| Formula | Method | Remark | Distance to the nearest Ta atom (at the easiest hop's saddle) [Å] | Height above the clean surface's outermost atom (at the easiest hop's saddle) [Å] | Bader charge (at the easiest hop's saddle) [e] | Magnitude of its Hirshfeld spin moment (at the easiest hop's saddle) [μB] |
|---|---|---|---|---|---|---|
| a single Ru adatom on Ta(110) with In in a quarter of its top layer | r2SCAN+rVV10 | the added element's arrangement is assumed | 2.25 | 1.39 | -0.71 | 0.00 |